Simulation summary

trigonal Sb2NaTe4 (P3m1, No. 156) by PET-OMat-S (machine-learned potential) (remark: doubtful: it includes the strain energy of another functional's geometry) → energy of formation -0.09 eV per atom
cubic Ba2ScBiO6 (Fm-3m, No. 225) by LAK (remark: doubtful) → hole mass (harmonic mean over directions) 1.246 m_e
Th4N2As2SO (C222) by HSE → energy of formation -1.90 eV per atom
tetragonal Sc4Rh8Zn2AlGa (I4/mmm, No. 139) by GGA-PBEsol → calculated band gap 0.00 eV